First-principles data

At the RPBE on r2SCAN geometries level, the Ag_{Ta} defect in tantalum nitride [No. 189] (lowest-energy inequivalent site, rich limits bounded by the elemental phases or spontaneous vacancy formation, competing compounds not considered) (remark: not checked against measurements; may not be converged with the cell's size) shows a dissolution energy of Ag from bulk Ag (Ta-rich) of 4.32 eV and a dissolution energy of Ag from bulk Ag (N-rich) of 2.36 eV. According to PBEsol on r2SCAN geometries, the In_{C} defect in AlTi2C [No. 194] (remark: not checked against measurements) has a solution energy of In relative to bulk In and diamond of 7.67 eV. According to optB86b-vdW on r2SCAN geometries, Ir on Si's site in MoSi2 [I4/mmm] (rich limits set by the pure elements or spontaneous vacancies, ignoring other compounds) (remark: not checked against measurements; may not be converged with the cell's size) has a dissolution energy of Ir from bulk Ir (Mo-rich) of 2.23 eV and a dissolution energy of Ir from bulk Ir (Si-rich) of 2.92 eV. At the PBEsol on r2SCAN geometries level, an interstitial Ag atom in a-SiOₓ (x = 1.5) (charge +1, Fermi level at the gap centre, ⟨lowest-energy site⟩ averaged over the simulation cells) (remark: not checked against measurements; the glass is a bond-switching model) shows a formation energy in the Ag-rich limit (bulk Ag reference) of 2.65 eV and an incorporation energy relative to an isolated Ag atom of -0.43 eV.